Simulation summary

LaCrMoN4 [No. 44] / r²SCAN / largest local moment 2.19 μB / spontaneous magnetization 0.00 T / absolute DOS spin polarization at EF 0.00 % / energy change from FM to the most stable non-FM ordering -68.4 meV per magnetic atom
BaLaMnF7 [No. 14] / HSE06 (remark: the magnetic order is undecided) / largest local moment 4.27 μB / spontaneous magnetization 0.39 T / energy change from FM to the most stable non-FM ordering 0.0 meV per magnetic atom
NdCo2In [No. 51] / r²SCAN (remark: 4f moments left out; the magnetic order is undecided) / largest local moment 2.02 μB / spontaneous magnetization 0.55 T / absolute DOS spin polarization at EF 16 % / energy change from FM to the most stable non-FM ordering 1 meV per magnetic atom
Na2FePdF7 [No. 74] / r²SCAN+U / largest local moment 4.05 μB / spontaneous magnetization 0.24 T / energy change from FM to the most stable non-FM ordering -70.2 meV per magnetic atom
Cu3Be2O5 [No. 131] / r²SCAN+U (remark: the magnetic order is undecided) / largest local moment 0.64 μB / energy change from FM to the most stable non-FM ordering -17 meV per magnetic atom
Ga2TaTe5 [No. 38] / r²SCAN+rVV10 / largest local moment 0.48 μB / spontaneous magnetization 0.00 T / absolute DOS spin polarization at EF 0.00 % / energy change from FM to the most stable non-FM ordering -14 meV per magnetic atom
Ba11Fe6O8(AsO4)8 [No. 12] / r²SCAN+U / largest local moment 3.64 μB / spontaneous magnetization 0.00 T / energy change from FM to the most stable non-FM ordering -246.1 meV per magnetic atom
Ti5Te6 [No. 12] / r²SCAN+rVV10 (remark: the magnetic order is undecided) / largest local moment 1.08 μB / spontaneous magnetization 0.00 T / absolute DOS spin polarization at EF 0.00 %
CaAgCoF6 [No. 7] / r²SCAN+U (remark: the magnetic order is undecided) / largest local moment 2.61 μB / spontaneous magnetization 0.00 T / energy change from FM to the most stable non-FM ordering -6 meV per magnetic atom
K5SiN3 [No. 2] / r²SCAN (remark: the magnetic order is undecided) / largest local moment 0.21 μB / spontaneous magnetization 0.00 T / absolute DOS spin polarization at EF 0.00 % / energy change from FM to the most stable non-FM ordering -1 meV per magnetic atom
SrTiO [Amm2] / r²SCAN / largest local moment 1.05 μB / spontaneous magnetization 0.01 T / absolute DOS spin polarization at EF 4 % / energy change from FM to the most stable non-FM ordering -20 meV per magnetic atom
WNF [No. 147] / r²SCAN (remark: the magnetic order is undecided) / largest local moment 0.33 μB / spontaneous magnetization 0.01 T / absolute DOS spin polarization at EF 44 % / energy change from FM to the most stable non-FM ordering 0.0 meV per magnetic atom
Ca7B2 [No. 26] / r²SCAN (remark: the magnetic order is undecided) / largest local moment 0.10 μB / spontaneous magnetization 0.00 T / absolute DOS spin polarization at EF 6 %
Mn6GaSiC2 [No. 225] / r²SCAN / largest local moment 2.83 μB / spontaneous magnetization 0.00 T / absolute DOS spin polarization at EF 0.00 % / energy change from FM to the most stable non-FM ordering -64 meV per magnetic atom
Pd2Ir2S5 [No. 1] / r²SCAN+rVV10 (remark: the magnetic order is undecided) / largest local moment 0.09 μB / spontaneous magnetization 0.00 T / absolute DOS spin polarization at EF 1 %
Cr5Ge [No. 71] / r²SCAN / largest local moment 2.64 μB / spontaneous magnetization 0.30 T / absolute DOS spin polarization at EF 99 %